Calculated properties

compound & symmetry & method & energy of mixing from Sb2Te3 and Bi2Te3 in the P-3m1 structure [meV/atom] \\
\hline
BiSbTe$_{3}$ & C2/m & vdW-DF2 & 0.87 \\